According to vdW-DF-cx, D022 Al$_{3}$Nb has a density of states within about 0.2 eV of the Fermi level of 0.156 states/eV per atom and a mean Fermi velocity of 2.879 10⁵ m/s.
According to DFT-PBEsol, the (110) VZr$_{2}$N$_{2}$ surface in No. 12 (4.1 Å film) has a density of states within about 0.2 eV of the Fermi level of 0.666 states/eV per atom.